Simulation summary

rev-vdW-DF2 run on reaction Ti(N(CH3)2)2(Cp)* → Ti(N(CH3)2)2* + (Cp)* on Al-terminated γ-TiAl(110) (remark: this method puts whole depositions too far uphill) finished: reaction energy (each species adsorbed separately) = 0.62 eV